DFT-PBEsol predicts that NaCaLaF6 (space group P3) (-1% biaxial strain in the (0001) plane) (remark: without LO-TO splitting) has a maximum zone-center phonon frequency (no LO-TO splitting) of 407 1/cm.
DFT-PBEsol gives CaZrGeO5 (space group P-1) a mean electronic dielectric constant ε∞ of 3.968 and a n_avg (long-wavelength limit, mean over directions) of 1.992.